According to vdW-DF-cx, a neutral missing Ni atom (site 2 of 2) in Ni3Fe intermetallic [I4/mmm, tetragonal] (periodic cell with 32 atoms) (remark: doubtful) has a M_tot per cell of 35.87 Bohr magnetons. According to DFT (PBEsol), a Bi atom occupying a Mg lattice site in magnesium difluoride (MgF2) [Imma, orthorhombic] (substitution level 1/8) has a M_tot per cell of 1 Bohr magnetons and a maximum atom-resolved spin moment of 0.323 Bohr magnetons.